Calculations on Si3Ge (P-4m2) with Mn on 6.25% of the Ge sites (7.5×10²⁰ cm⁻³) (ordered alloy, periodic array of neutral dopants, at the undoped r2SCAN lattice, no spin-orbit coupling) with LAK on r2SCAN geometries (remark: not checked against measurements; the valence band edge is ill-defined) yield a mean energy of the minority-spin Mn d level in the conduction band (above the valence band edge) of 1.68 eV, a bottom of the minority-spin Mn d level in the conduction band (above the valence band edge) of 0.93 eV, a top of the minority-spin Mn d level in the conduction band (above the valence band edge) of 2.73 eV, a filling of the minority-spin Mn d level in the conduction band of 0.0 % and a share on Mn of the minority-spin Mn d level in the conduction band of 50 %.